First-principles data

monoclinic As4 Ba3 Cu6 Mg6 P8 Sr6 [#12] / HSE06 / average volume per atom: 23 Å³/atom
GaCl2F [P63/m] / optB86b-vdW / formation enthalpy: -1.7 eV atom⁻¹
tetragonal Co1 O4 Sr2 [#139], (110) surface / r2SCAN / surface formation energy: 0.8 J m⁻²
Sc7ZrV7O29(CO3) [Cm] / HSE06 / calculated band-gap energy: 3.8 eV
tetragonal Al1 Mn1 Si1 [#129] / PBEsol / compression modulus: 180 GPa
monoclinic Ge1 Sr4 Te2 [#9] / r²SCAN+rVV10 / average volume per atom: 34 Å³/atom
triclinic Ag16 Al7 B7 Mn1 O32 Si1 [#1] / r2SCAN / shear elastic modulus: 37 GPa / Young's modulus: 102 GPa
HoNi2B2 [C2/c], (010) surface, no spin / r2SCAN / surface formation energy: 2.2 J m⁻²
cubic Cu4 Li1 Th1 [#216] / r2SCAN / magnetization M: 0.0 μB/atom
ZrCuSiAs-type LaZnAsO / the study of doping limits (r²SCAN, against HSE06's band edges) / p-type Fermi-level pinning energy above the valence-band maximum: -0.82 eV / n-type doping limit below the conduction band minimum: 0.21 eV
triclinic Ag1 O6 V2 [#2] / r²SCAN+U+rVV10 / largest atomic magnetic moment: 0.43 μB / magnetization: 0.00 T / energy advantage of parallel spin alignment over the best alternative arrangement: -23 meV per magnetic atom
monoclinic silver metaniobate (AgNbO3) [#14] / r2SCAN / compression modulus: 122 GPa
trigonal Ga3 Ni2 [#164] / r2SCAN / average volume per atom: 14 Å³/atom
cubic N9 Ta2 Zr7 [#225] / r2SCAN / formation enthalpy: -1.7 eV atom⁻¹
rhombohedral Sb1 Sc1 Se3 [#160], (0001) surface / r²SCAN+rVV10 (remark: may be polar) / surface formation energy: 0.2 J m⁻²
tetragonal Pt4 Zn5 [#139] / r2SCAN / average volume per atom: 15 Å³/atom
orthorhombic Ge6 La2 Pd1 [#64], interstitial hydrogen atom / r2SCAN / single-atom hydrogen binding energy in the host: -0.16 eV / relaxation volume of one H interstitial: 0.6 Å³ / net spin moment change of the simulation cell after inserting one hydrogen atom: 0.00 μB
CrTaO4 [Pbcn] / r2SCAN / magnetization M: 0.0 μB/atom
monoclinic In1 Mn1 Pd1 Rh1 [#11], (122) surface / r2SCAN / surface formation energy: 1.6 J m⁻²
orthorhombic B4 V1 W2 [#71] / r2SCAN / average volume per atom: 9 Å³/atom
GaTaN2 [R3m] / r2SCAN / theoretical density: 10.47 g/cm3 / ΔE vs. competing phases: 329 meV per atom / cohesion energy: 5.77 eV atom⁻¹
Na4BC11(BH4)2 [C2] / r²SCAN+rVV10 / shear elastic modulus: 61 GPa / Young's modulus: 148 GPa
monoclinic As1 Cl3 Cs4 [#4] / r²SCAN+rVV10 / shear elastic modulus: 6 GPa / Young's modulus: 15 GPa
orthorhombic Ba1 Ru4 Sc4 [#59] / r2SCAN / formation enthalpy: -0.3 eV atom⁻¹